DFT results

- clean α-Al2O3(0001) slab, F atom (bonded to C, and to Al of the surface) of intact adsorbed hexafluorobutadiene, surface coverage 0.73 nm⁻²: HSE06 ΔSCF on r2SCAN+rVV10 geometries (remark: not checked against measurements) core-level F 1s binding-energy shift (relative to F bonded to C in gaseous C4F6, 1.35 Å from its heavy neighbour) -0.40 eV
- hydroxylated monoclinic HfO2 (-111) facet with 2.3 terminal OH and 2.3 μ-OH groups per nm², F atom (in C2F3O2; bonded to C; one of 3 alike) of reacted CF3COOH (split into C2F3O2 (on Hf) and H (on O)), surface coverage 0.76 nm⁻²: HSE06 ΔSCF on r2SCAN+rVV10 geometries (remark: not checked against measurements; other products may be lower) core-level F 1s binding-energy shift (relative to F bonded to C in gaseous CF3COOH) -1.01 eV
- α-cristobalite SiO2(101) surface with 4.9 single silanol groups per nm², F atom (bonded to Hf; one of 4 alike) of intact adsorbed HfF4, surface coverage 0.61 nm⁻²: PBEsol ΔSCF on r2SCAN+rVV10 geometries (remark: not checked against measurements) core-level F 1s binding-energy shift (relative to F bonded to Hf in gaseous HfF4) -1.66 eV
- zinc-blende SiGe (F-43m), interstitial F, an ordered alloy, charge +1, atom: F with 1 Si at 1.69 Å and 1 Ge at 1.97 Å, part of the defect: r2SCAN ΔSCF (remark: such values missed their lab check, which had only other elements; metastable, as the same atoms form a lower defect; one k-point can split like atoms by about 0.3 eV) core-level F 1s binding-energy shift (relative to interstitial F at charge -1) 3.43 eV, initial-state part of the F 1s shift (relative to interstitial F at charge -1) 2.91 eV, final-state (screening) part of the F 1s shift (relative to interstitial F at charge -1) 0.52 eV